PET-OMAD-S (machine-learned potential) predicts that YLa₄Se₅ [No. 139] has an average volume per atom of 26.5 A^3/atom.
PBEsol gives the (100) face of GaIn₃P₄ [No. 121] (thickness t = 5.8 Å) an EA of 4.25 eV.
HSE06 predicts that a (010)-cut slab of Al₇Ga₂W₂ (roughly 12 angstroms thick, using the ordered phase's crystallographic axes) has a density of states within about 0.2 eV of the Fermi energy of 0.393 states/eV per atom.
rev-vdW-DF2 predicts that NbZr₆C₇ [No. 166] has a density of states within about 0.4 eV of the Fermi energy of 0.217 states/eV per atom.